Computed values

- Cl-covered Ge(001)-2×1, reaction H2(g) + Cl* → H* + HCl(g) (exchange with a surface group; the two bonds swap partners) at a surface Ge atom, 2.56 nm² cell: transition-state theory on HSE06-D3(BJ)//r2SCAN+rVV10 (remark: not checked against measurements) log10 of the rate of crossing the barrier in s⁻¹ (from the gas at 1 Torr, per free site, 300 °C) -10.7, log10 of the rate of crossing the barrier in s⁻¹ (from the gas at 1 Torr, per free site, 400 °C) -8.5, log10 of the rate of crossing the barrier in s⁻¹ (from the gas at 1 Torr, per free site, 500 °C) -6.8
- SnF4 surface with (001) orientation, ligand transfer F* + Al(CH3)3 → CH3* + AlF(CH3)2, which hands CH3 to a top Sn atom (originally bonded to 6 F), 1.65 nm² supercell: transition-state theory on r2SCAN+rVV10 (remark: this method missed its lab check on barriers; a higher saddle may lie on the way; a lower path may exist) log10 of the rate of crossing the barrier in s⁻¹ (from the gas at 1 Torr, per free site, 150 °C) 3.5, log10 of the rate of crossing the barrier in s⁻¹ (from the gas at 1 Torr, per free site, 250 °C) 2.6, log10 of the rate of crossing the barrier in s⁻¹ (from the gas at 1 Torr, per free site, 350 °C) 2.1
- clean Si(001)-(2×1) with one subsurface Sb atom just below the reaction site, reaction AsH3(g) → AsH2* + H* (dissociative adsorption) at the two atoms of one dimer (bare Si and bare Si), 2.36 nm² supercell: transition-state theory on HSE06-D3(BJ)//r2SCAN+rVV10 (remark: r2SCAN+rVV10 missed its lab check on barriers; its electronic state is in doubt) log10 of the rate of crossing the barrier in s⁻¹ (from the gas at 1 Torr, per free site, 600 °C) 4.5, log10 of the rate of crossing the barrier in s⁻¹ (from the gas at 1 Torr, per free site, 800 °C) 4.2, log10 of the rate of crossing the barrier in s⁻¹ (from the gas at 1 Torr, per free site, 1000 °C) 4.0, log10 of the rate constant of crossing the barrier in s⁻¹ (from the adsorbed state, 400 °C) 7.3, log10 of the rate constant of crossing the barrier in s⁻¹ (from the adsorbed state, 600 °C) 8.6, log10 of the rate constant of crossing the barrier in s⁻¹ (from the adsorbed state, 800 °C) 9.4
- a-SiO2 with 4.1 surface OH sites per nm², etch step (*O)SiF3 + COF2(g) → *OCOF + SiF4(g) (COF2 breaking the last Si-O back bond; once the site has reacted with 2 HF), Si site with initial Si-F bond lengths of 1.56, 1.57 and 1.57 Å and Si-O of 1.60 Å, cleavage of the 1.60 Å bond, 1.45 nm² surface cell: transition-state theory on HSE06-D3(BJ)//r2SCAN+rVV10 with a CCSD(T) cluster correction (remark: r2SCAN+rVV10 missed its lab check on barriers; one patch of a glass that a learned potential made; one site of one small amorphous model; the surface is metastable, as it has a lower form) log10 of the rate of crossing the barrier in s⁻¹ (from the gas at 1 Torr, per free site, 25 °C) -27.2, log10 of the rate of crossing the barrier in s⁻¹ (from the gas at 1 Torr, per free site, 250 °C) -15.4, log10 of the rate of crossing the barrier in s⁻¹ (from the gas at 1 Torr, per free site, 600 °C) -9.0, log10 of the rate constant of crossing the barrier in s⁻¹ (from the adsorbed state, 25 °C) -22.4, log10 of the rate constant of crossing the barrier in s⁻¹ (from the adsorbed state, 250 °C) -8.2, log10 of the rate constant of crossing the barrier in s⁻¹ (from the adsorbed state, 600 °C) -0.6
- (2×1) Si0.5Ge0.5(100) with one hydrogen atom chemisorbed on each atom of the surface dimers, etch step (*Ge)Si(OH)3 + H2O(g) → *GeH + Si(OH)4(g) (H2O breaking the last Si-Ge back bond; once the site has reacted with 2 H2O), Si site with initial Si-O bond lengths of 1.63, 1.64 and 1.64 Å and Si-Ge of 2.39 Å, cleavage of the 2.39 Å bond, 1.22 nm² surface cell: transition-state theory on HSE06-D3(BJ)//r2SCAN+rVV10 with a ωB97M-V cluster correction (remark: r2SCAN+rVV10 missed its lab check on barriers; one random arrangement of the alloy) log10 of the rate of crossing the barrier in s⁻¹ (from the gas at 1 Torr, per free site, 25 °C) -12.9, log10 of the rate of crossing the barrier in s⁻¹ (from the gas at 1 Torr, per free site, 250 °C) -6.7, log10 of the rate of crossing the barrier in s⁻¹ (from the gas at 1 Torr, per free site, 600 °C) -3.4, log10 of the rate constant of crossing the barrier in s⁻¹ (from the adsorbed state, 25 °C) -8.8, log10 of the rate constant of crossing the barrier in s⁻¹ (from the adsorbed state, 250 °C) -0.1, log10 of the rate constant of crossing the barrier in s⁻¹ (from the adsorbed state, 600 °C) 4.4
- slab of Si(110) whose top-layer atoms are each capped with one F, etch step (*Si)(*SiF)2SiF + HF(g) → (*Si)(*SiF)SiF2 + *SiHF (HF breaking the Si-Si chain bond), cell area 1.25 nm²: transition-state theory on HSE06-D3(BJ)//r2SCAN+rVV10 with a ωB97M-V cluster correction (remark: r2SCAN+rVV10 missed its lab check on barriers) log10 of the rate of crossing the barrier in s⁻¹ (from the gas at 1 Torr, per free site, 25 °C) -28.8, log10 of the rate of crossing the barrier in s⁻¹ (from the gas at 1 Torr, per free site, 250 °C) -15.2, log10 of the rate of crossing the barrier in s⁻¹ (from the gas at 1 Torr, per free site, 600 °C) -7.8, log10 of the rate constant of crossing the barrier in s⁻¹ (from the adsorbed state, 25 °C) -23.1, log10 of the rate constant of crossing the barrier in s⁻¹ (from the adsorbed state, 250 °C) -8.3
- clean (10-10)-oriented GaN surface, reaction GeH4(g) → GeH3* + H* (dissociative adsorption; GeH3 goes to the N atom and H to the Ga atom) at two bonded surface atoms (bare Ga and bare N), 1.32 nm² supercell: transition-state theory on r2SCAN+rVV10 (remark: this method missed its lab check on barriers) log10 of the rate of crossing the barrier in s⁻¹ (from the gas at 1 Torr, per free site, 700 °C) 2.6, log10 of the rate of crossing the barrier in s⁻¹ (from the gas at 1 Torr, per free site, 900 °C) 2.6, log10 of the rate of crossing the barrier in s⁻¹ (from the gas at 1 Torr, per free site, 1100 °C) 2.7, log10 of the rate constant of crossing the barrier in s⁻¹ (from the adsorbed state, 700 °C) 9.6, log10 of the rate constant of crossing the barrier in s⁻¹ (from the adsorbed state, 900 °C) 9.9, log10 of the rate constant of crossing the barrier in s⁻¹ (from the adsorbed state, 1100 °C) 10.2
- adsorbate-free, TiO2-terminated (001) slab of tetragonal SrTiO3, etch step CF3I(g) → CF3 (on 1 O and 1 Ti) + I (on 1 Ti) (CF3I breaking its C-I bond), 1.21 nm² supercell: transition-state theory on HSE06-D3(BJ)//r2SCAN+rVV10 (remark: not checked against measurements) log10 of the rate of crossing the barrier in s⁻¹ (from the gas at 1 Torr, per free site, 25 °C) -26.8, log10 of the rate of crossing the barrier in s⁻¹ (from the gas at 1 Torr, per free site, 250 °C) -14.9, log10 of the rate of crossing the barrier in s⁻¹ (from the gas at 1 Torr, per free site, 600 °C) -8.4, log10 of the rate constant of crossing the barrier in s⁻¹ (from the adsorbed state, 25 °C) -25.3, log10 of the rate constant of crossing the barrier in s⁻¹ (from the adsorbed state, 250 °C) -9.1, log10 of the rate constant of crossing the barrier in s⁻¹ (from the adsorbed state, 600 °C) -0.5